When NSiTaV (No. 160) (at 1.5 GPa) is calculated with PBEsol, the a is 2.961 Å, the unit-cell edge length c is 19.33 Å, the D_calc is 9.299 g/cm³, the average nearest-neighbor distance ⟨dNN⟩ is 2.181 Å and the average nearest-neighbor distance at the 3-coordinate Ta site is 2.151 Å.
When Cl₄MgZn (No. 12) is calculated with PBE+D3(BJ), the average electron effective mass is 0.47 m0.